Simulation summary

According to PBE+D3, monoclinic BaTi₅O₁₁ (#14) has a formation energy of -3.12 eV per atom.
According to vdW-DF-cx, AgTaO3 (R3c) has a formation energy of -2.07 eV per atom.